{"formula": "BaAu2GaGe", "sg": "I-4m2", "xc": "PET-MAD-S 1.6 (machine-learned potential)", "remark": "without LO-TO splitting", "top optical phonon [cm⁻¹]": 162}